Calculated properties

According to DFT (r2SCAN), hexagonal Hf₃Rh₂Zn₃ (P6̄2m) has a D(EF) of 0.53 per eV per atom.
According to DFT (r2SCAN), RhZnGa4 (I4/mcm) has a D(EF) of 0.38 per eV per atom.
At the DFT (r2SCAN) level, orthorhombic BaSrZn₄ (Imm2) shows a D(EF) of 0.52 per eV per atom.
According to DFT (r2SCAN), La3SnGe (Fmmm) has a D(EF) of 0.24 per eV per atom.
At the DFT (r2SCAN) level, L21 ScNi₂In shows a D(EF) of 0.58 per eV per atom.
At the DFT (r2SCAN) level, tetragonal Ag₆(BO₄)(SO₄) (I4₁/amd) shows a D(EF) of 0.28 per eV per atom.
At the DFT (r2SCAN) level, orthorhombic Ca₂Pt₃Al₉ (Cmcm) shows a D(EF) of 0.15 per eV per atom.
At the r²SCAN+U level, monoclinic Pb₂PtPuO₆ (C2/m) shows a D(EF) of 0.11 per eV per atom.
According to DFT (r2SCAN), tetragonal Y₄IrZn₃ (P4/mmm) has a D(EF) of 0.67 per eV per atom.
At the DFT (r2SCAN) level, orthorhombic CuSi (Immm) shows a D(EF) of 0.24 per eV per atom.
At the DFT (r2SCAN) level, tetragonal TiNbMn₂ (P4/mmm) shows a D(EF) of 0.51 per eV per atom.
According to r²SCAN+rVV10, Rb2SbBr6 (Fm-3m) has a D(EF) of 0.34 per eV per atom.
At the DFT (r2SCAN) level, MnRu2Zn (P4/mmm) shows a D(EF) of 0.44 per eV per atom.
At the DFT (r2SCAN) level, cubic Mg₁₆InAl₁₂ (I4̄3m) shows a D(EF) of 0.31 per eV per atom.
According to DFT (r2SCAN), CrSnSe2 (R-3m) has a D(EF) of 0.32 per eV per atom.
According to DFT (r2SCAN), LaYPdZn (Amm2) has a D(EF) of 0.99 per eV per atom.
At the DFT (r2SCAN) level, tetragonal LaPd₂GaSi (P4/nmm) shows a D(EF) of 0.66 per eV per atom.
According to DFT (r2SCAN), hexagonal Fe₂Al₅ (P6₃/mmc) has a D(EF) of 0.090 per eV per atom.
According to DFT (r2SCAN), tetragonal Hf₂TiCu₂Zn₅ (P4/mbm) has a D(EF) of 0.34 per eV per atom.
At the DFT (r2SCAN) level, hexagonal Sr₂Co₁₂P₇ (P6̄) shows a D(EF) of 0.25 per eV per atom.
According to DFT (r2SCAN), Zr3CoGe3 (C2/m) has a D(EF) of 0.43 per eV per atom.
At the DFT (r2SCAN) level, tetragonal Y₅Pt₂As (I4/mcm) shows a D(EF) of 0.70 per eV per atom.
According to DFT (r2SCAN), rhombohedral Mg₄Rh₂CuAu (R3̄m) has a D(EF) of 0.43 per eV per atom.
At the r²SCAN+rVV10 level, tetragonal CaYBi (I4/mmm) shows a D(EF) of 0.42 per eV per atom.
At the DFT (r2SCAN) level, tetragonal ThRuSi₃ (I4mm) shows a D(EF) of 0.32 per eV per atom.
According to DFT (r2SCAN), MgAuZn (I4mm) has a D(EF) of 0.26 per eV per atom.
According to DFT (r2SCAN), orthorhombic CaScSn₂ (Amm2) has a D(EF) of 0.68 per eV per atom.
According to DFT (r2SCAN), tetragonal MgRhPt₂B (P4/mmm) has a D(EF) of 0.062 per eV per atom.
At the DFT (r2SCAN) level, monoclinic La₂Sc₃Rh₂ (C2/m) shows a D(EF) of 0.97 per eV per atom.
At the DFT (r2SCAN) level, Zr4RhGe (I422) shows a D(EF) of 0.81 per eV per atom.
At the DFT (r2SCAN) level, Sr3Pt8Ge (R3m) shows a D(EF) of 0.56 per eV per atom.
According to r²SCAN+U, Sr10FeRu4O20 (I4/m) has a D(EF) of 0.097 per eV per atom.